Calculations on an O atom (neighbours Ga at 1.87 Å (which has 4 O), Zn at 1.96 Å (4 O), Zn at 2.14 Å (4 O), Ga at 2.24 Å (5 O)) in glassy InGaZnO4 (quenched structure 6, no defects, broadening of 1 eV, energy axis shifted so the ZnO peak matches experiment) with r²SCAN with a full core hole (remark: such values missed their lab check; a learned potential made the glass) yield a X-ray absorption onset E_onset at the O K edge (0.25 Mb criterion) of 532.43 eV, a center of gravity of the O K-edge absorption from 528 to 548 eV of 538.27 eV, a location of the 1st of 3 maxima in the O K-edge absorption cross-section of 534.5 eV, an energy of the 2nd of 3 maxima in the oxygen K-edge X-ray absorption spectrum of 538.4 eV and an O K-edge XANES peak position (peak 3 of 3) of 544.2 eV.